formula  symmetry  theory  theoretical band gap [eV]
Zn₃InAlO₆  R3m  r²SCAN  1.87